First-principles data

Task: estimate the HSE06 result for interstitial carbon near the interface between amorphous Al2O3 and the underlying amorphous InGaZn4O7 (1.8 Å from interface 1 on the a-InGaZn4O7 side, q = +4: 3 O neighbours, q = 0: 1 O + 2 Zn neighbours) (remark: one site in one model; one charge is only metastable; the glass itself may hold the carrier; a lower electronic state wasn't relaxed; not converged with the cell's size; its depth differs with its charge; this method missed its lab check).
Answer: +2/0 trap level above the valence band edge of amorphous InGaZn4O7 3.43 eV, (+2/0) charge transition level below the CBM of amorphous InGaZn4O7 -0.96 eV, +2/0 trap level above the valence band edge of amorphous Al2O3 3.23 eV and (+2/0) charge transition level below the CBM of amorphous Al2O3 2.21 eV

Task: estimate the HISS result for substitutional Zn on an Hf site near the amorphous HfO2/amorphous InGaZn4O7 interface (d = 5.9 Å from interface 1 into a-HfO2, local coordination 6 × O) (remark: one site in one model; a metastable level in HSE06; the same calculation in HSE06 missed its lab check).
Answer: -1/-2 trap level above the valence band edge of amorphous InGaZn4O7 1.79 eV